DFT results

PBE predicts that KNaSb2O6 (space group R3) (remark: doubtful: it includes the strain energy of another functional's geometry) has a formation energy of -1.44 eV/atom.